{"formula": "amorphous SiO2 with 4.1 OH groups/nm²", "case": "C atom (in a molecule with no bond to the surface; bonded to 2 H and 2 C) of intact adsorbed Si(nPr)(OMe)3, adsorbed at an areal density of 0.69/nm²", "xc": "HSE06 ΔSCF on r²SCAN+rVV10 geometries", "remark": "its lab check passed, but had no case like this; one small patch, and a learned potential made the glass; the surface is metastable, as it has a lower form", "C 1s core ionization energy (relative to the vacuum level of the surface with no adsorbate, calibrated using one experimental peak) [eV]": 290.09}
{"formula": "clean (100)-oriented TiN surface", "case": "C atom (in C2H6N; bonded to 3 H and N; one of 2 alike) of the adsorbed product of the step HfCp(NMe2)3 → Hf(C5H5)(NMe2)2* + NMe2*, adsorbed at an areal density of 0.86/nm²", "xc": "PBEsol ΔSCF on r²SCAN+rVV10 geometries", "remark": "its lab check passed, but had no case like this; the program warned about the relaxation's electronic state; the product may have lower forms; the hole is probably overscreened in this small cell", "C 1s binding energy (referenced to the Fermi level, calibrated to one measured line) [eV]": 286.06}
{"formula": "(0001) face of wurtzite-structure ZnO after hydroxylation, carrying 5.6 OH bridges per nm²", "case": "C atom (in CH3O3S; bonded to 3 H and S) of the adsorbed product of the step OH* + MeSO3H → O3SMe* + H2O, adsorbed at an areal density of 0.92/nm²", "xc": "PBEsol ΔSCF on r²SCAN+rVV10 geometries", "remark": "its lab check passed, but had no case like this; the slab has an unscreened polarization field; the slab's own field lowers the top's lines by roughly 0.2 eV against the substrate's; the product may have lower forms", "C 1s core ionization energy (relative to the vacuum level of the surface with no adsorbate, calibrated using one experimental peak) [eV]": 289.97}
{"formula": "clean Ir(111) surface", "case": "C atom (in C8H13Pt; bonded to H, 2 C and Pt; one of 2 alike) of the adsorbed product of the step Pt(MeCp)Me3 → Pt(MeCp)Me2* + Me*, adsorbed at an areal density of 0.98/nm²", "xc": "r²SCAN ΔSCF on r²SCAN+rVV10 geometries", "remark": "its lab check passed, but had no case like this; the product may have lower forms", "C 1s binding energy (referenced to the Fermi level, calibrated to one measured line) [eV]": 284.08}
{"formula": "clean Ru(0001) surface", "case": "C atom (bonded to 3 H and N; one of 2 alike) of intact adsorbed 1,3-dimethylimidazol-2-ylidene, adsorbed at an areal density of 0.99/nm²", "xc": "r²SCAN ΔSCF on r²SCAN+rVV10 geometries", "remark": "its lab check passed, but had no case like this", "C 1s binding energy (referenced to the Fermi level, calibrated to one measured line) [eV]": 285.96}
{"formula": "bare amorphous InGaZnO4", "case": "C atom (in C5HF6O2; bonded to 3 F and C; one of 2 alike) of reacted hexafluoroacetylacetone (enol) (split into C5HF6O2 (on In and Zn) and H (on O)), coverage 0.86 per nm²", "xc": "r²SCAN ΔSCF on r²SCAN+rVV10 geometries", "remark": "its lab check passed, but had no case like this; one small patch, and a learned potential made the glass; other products may be lower; less sure, as electrons probably drifted into a level that the hole pulls down", "C 1s core ionization energy (relative to the vacuum level of the surface with no adsorbate, calibrated using one experimental peak) [eV]": 298.12}
{"formula": "hydroxylated (-111) surface of monoclinic ZrO2 with 4.5 bridging OH groups per nm²", "case": "C atom (in C6H13S; bonded to 3 H and C) of reacted HexSH (split into C6H13S (on Zr) and H (on O)), adsorbed at an areal density of 0.75/nm²", "xc": "HSE06 ΔSCF on r²SCAN+rVV10 geometries", "remark": "its lab check passed, but had no case like this; other products may be lower", "C 1s core ionization energy (relative to the vacuum level of the surface with no adsorbate, calibrated using one experimental peak) [eV]": 289.26}
{"formula": "clean Rh(111) surface", "case": "C atom (bonded to H, 2 C and Zr; one of 5 alike) of intact adsorbed ZrCp(NMe2)3, adsorbed at an areal density of 1.01/nm²", "xc": "RPBE ΔSCF on r²SCAN+rVV10 geometries", "remark": "its lab check passed, but had no case like this; the hole is probably overscreened in this small cell; a charge-transfer final state, so the main line may lie higher", "C 1s binding energy (referenced to the Fermi level, calibrated to one measured line) [eV]": 284.95}
{"formula": "gaseous N,N'-diisopropylacetamidine (HiPr-amd)", "case": "C atom (bonded to 3 H and C; C-C 1.53 Å; one of 2 alike), molecule in isolation", "xc": "RPBE ΔSCF on r²SCAN+rVV10 geometries", "C 1s ionization potential (IP, relative to vacuum, aligned to one experimental line) [eV]": 290.06, "C 1s binding energy shift relative to C bonded to 4 H in gas-phase CH4 [eV]": -0.78}
{"formula": "amorphous Al2O3 with 7.2 OH per nm²", "case": "C atom (bonded to 3 H and C) of intact adsorbed BuOH, coverage 0.90 per nm²", "xc": "r²SCAN ΔSCF on r²SCAN+rVV10 geometries", "remark": "one small patch, and a learned potential made the glass; the surface is metastable, as it has a lower form", "C 1s core ionization energy (relative to the vacuum level of the surface with no adsorbate, calibrated using one experimental peak) [eV]": 290.10}
{"formula": "bare Cu(111)", "case": "C atom (bonded to H, C and N; 3.0 Å above the adsorbate-free surface's top heavy atom) of intact adsorbed imidazole, coverage 1.14 per nm²", "xc": "PBEsol ΔSCF on r²SCAN+rVV10 geometries", "remark": "its lab check passed, but had no case like this; the hole is probably overscreened in this small cell", "C 1s binding energy (referenced to the Fermi level, calibrated to one measured line) [eV]": 285.79}
{"formula": "F-terminated Si(100)-(2×1) (one F per dimer atom)", "case": "C atom (in C5H13AlO; bonded to 3 H and C; one of 2 alike) of reacted AlMe2(OiPr) (turned into C5H13AlFO (with F from the slab, on Si)), adsorbed at an areal density of 0.85/nm²", "xc": "HSE06 ΔSCF on r²SCAN+rVV10 geometries", "remark": "its lab check passed, but had no case like this; other products may be lower", "C 1s core ionization energy (relative to the vacuum level of the surface with no adsorbate, calibrated using one experimental peak) [eV]": 290.82}